## ZrNi₂Si₂ (I4/mmm)
r2SCAN results
formation energy: -0.84 eV/atom

## mercury polonide (HgPo) (F4̄3m)
r²SCAN+rVV10 results
formation energy: -0.02 eV/atom

## α-KHF2 (I4/mcm)
r²SCAN+rVV10 results
formation energy: -2.46 eV/atom
lab value: formation enthalpy -219.98 kcal/mol, or -2.3848 eV/atom (298 K)

## palladium(II) selenide (PdSe) (R3̄m)
r²SCAN+rVV10 results
formation energy: -0.24 eV/atom

## LaPtAgPbSn (P4/nmm)
PBEsol results
formation energy: -0.60 eV/atom

## BaAu₂Te₂ (P3̄m1)
r²SCAN+rVV10 results
formation energy: -0.78 eV/atom

## ThPtSi (I4₁md)
r²SCAN+rVV10 results
formation energy: -1.25 eV/atom

## copper tantalum nitride (CuTaN₂) (P6₃/mmc)
r²SCAN+rVV10 results
formation energy: -0.73 eV/atom